Computed values

- hexagonal Sr3FeN3 in P6_3/m, #176, barium substituting for strontium, 1 in 12: PBEsol energy of substitution 0.3 eV
- CdSe in Fm-3m, Au substituting for Cd, 1 in 16: MS1 (remark: doubtful: it includes the strain energy of another functional's geometry) energy of substitution 1.2 eV
- SnGeBi4Te8, lead substituting for bismuth (site 2 of 2) in a sheet, 1 in 8: optB88-vdW (remark: doubtful: it includes the strain energy of another functional's geometry) energy of substitution 0.2 eV
- monoclinic In5S7 in C2/m, #12, tellurium substituting for sulfur (site 3 of 4), 1 in 21: r2SCAN+SOC (remark: doubtful: it includes the strain energy of another functional's geometry) energy of substitution 0.9 eV
- Fe2CoGe in F-43m, Al substituting for Ge, 1 in 8: r2SCAN energy of substitution -0.6 eV
- triclinic Hg2OCl in P-1, #2, gallium substituting for mercury (2-fold site), 1 in 16: PBEsol energy of substitution -1.2 eV
- tetragonal dihafnium silicide in I4/mcm, #140, lutetium substituting for hafnium, 1 in 16: PBEsol energy of substitution 0.7 eV
- stannite copper cadmium tin sulfide, silicon substituting for copper, 1 in 8: r2SCAN+SOC (remark: doubtful: it includes the strain energy of another functional's geometry) energy of substitution 2.1 eV
- Cu2HgSnS4 in I-42m, As substituting for Cu, 1 in 8: r2SCAN+D3(BJ)-ATM energy of substitution 2.6 eV
- TiNbMo in P3m1, Ta substituting for Mo, 1 in 9: r2SCAN energy of substitution 0.3 eV
- KTcCl3 in Cc, S substituting for Cl (site 1 of 6), 1 in 24: r2SCAN+rVV10 (remark: doubtful: it includes the strain energy of another functional's geometry) energy of substitution 0.9 eV
- orthorhombic Ca2AgCu4As3 in C222, #21, tellurium substituting for arsenic (4-fold site), 1 in 9: HSE06 energy of substitution -0.2 eV